DFT results

(101)-oriented alpha-cristobalite SiO<sub>2</sub> with 4.9 Q3 Si-OH surface sites per nm², band of the Si-O stretch of OH bonded to Si (mixed with the bend of OH bonded to Si; motion of the slab's own bonds; 6 modes per cell) at the reacting site after the step Hf-O-H* + TiCl4 → Hf-O-TiCl3* + HCl (earlier: HfCl4 binds at O-H and loses Cl as HCl, then H2O replaces the grafted group's Cl with OH, releasing HCl (three times)), 1.6 nm² cell by PBEsol (remark: such values missed their lab check in r2SCAN+rVV10; the product may have lower forms) → harmonic wavenumber (intensity-weighted mean) 935 cm-1
β-Ga<sub>2</sub>O<sub>3</sub> (C2/m), Ag replacing Ga, charge 0, spin 1, on the Ga site with 6 O at a mean 2.00 Å, about Cs symmetry, nucleus: O with 2 Ga at 1.81 to 1.82 Å and 1 Ag at 2.08 Å, 2.08 Å from the atom with the most spin by HSE06 → net p spin on the atom (in its PAW sphere) 0.117 electrons